Simulation summary

Compound, Space group, System, Method, Remark, Result
MgHf3C, Pm-3m, -, DFT-PBEsol, -, electronic density of states near the Fermi level (within about 0.2 eV) 0.435 states/eV per atom; Hill shear modulus 98.86 GPa; aggregate Young's modulus Y (VRH) 240.6 GPa; elastic modulus C11 306.9 GPa; elastic modulus C12 58.99 GPa; elastic modulus C44 84.95 GPa
Y3Au2Ag3, P-62m, +2% uniaxial strain along [11-20], DFT-r2SCAN, -, average volume per atom 22.8 Å³/atom
monoclinic ordered Zr0.5Ti0.5Se2, C2/m, -, LDA+U, doubtful: the gap is so narrow that the bands may be crossed or inverted, calculated lowest direct band-gap energy E_dir 0.605 eV
cubic Co4 Ir1 Zr1, F-43m, -, BLYP, -, electronic density of states near the Fermi level (within about 0.2 eV) 1.266 states/eV per atom; DOS spin polarization near EF -64.86 %; largest on-site spin moment 1.424 μ_B